the reaction NH* → H* + N* on Ni/Si-terminated NiSi(010) (axes b < a < c); rev-vdW-DF2; stretched N-H bond length in the TS geometry (bond breaking): 1.53 Å; ν‡ (magnitude of the imaginary frequency, fixed slab): 1216 cm-1; q_Bader(ads) at the TS: -1.66 e; zero-point energy correction to the forward activation energy: -0.17 eV